{"formula": "SrLiSb", "sg": "P-6m2", "xc": "r2SCAN", "directionally averaged hole effective mass (harmonic mean) [m₀]": 0.419}
{"formula": "V2MoRh", "sg": "Fm-3m", "xc": "vdW-DF2", "formation enthalpy [eV per atom]": -0.20}
{"formula": "LaSn2Sb", "sg": "P4/mmm", "xc": "HSE06", "computed bandgap [eV]": 0.00}
{"formula": "AuB", "sg": "P-3m1", "xc": "HSE06", "computed bandgap [eV]": 0.00}